{"compound": "alpha-Al₂O₃", "system": "complex of a Mg substitutional on Al and a Si substitutional on Al (Mg_{Al}–Si_{Al}), charge -1, spin 1/2, about C1 symmetry, nucleus: Al with 6 O at 1.83 to 2.01 Å, 3.37 Å from the atom with the most spin", "method": "HSE06", "remark": "this charge is never the stable one", "quadrupole coupling constant CQ(²⁷Al) [MHz]": 2.49, "ηQ": 0.41, "spin-up minus spin-down electron count in the atom's Voronoi cell [electrons]": 0.006, "l = 0 projected spin population in the atom's PAW sphere [electrons]": 0.002, "net p-electron spin within the atom's projector augmented-wave sphere [electrons]": 0.002, "d-projected spin magnetization within the atom's PAW sphere [electrons]": 0.001}
{"compound": "AlN", "system": "complex of a Sc substitutional on Al and a H interstitial (Sc_{Al}–Hᵢ), charge 0, spin 1/2, about Cs symmetry, nucleus: Al with 4 N at 1.88 to 1.90 Å, 3.95 Å from the atom with the most spin, mean of 2 alike", "method": "PBEsol on HSE06 geometries", "remark": "this charge is never the stable one", "quadrupole coupling constant CQ(²⁷Al) [MHz]": 1.63, "spin-up minus spin-down electron count in the atom's Voronoi cell [electrons]": 0.012}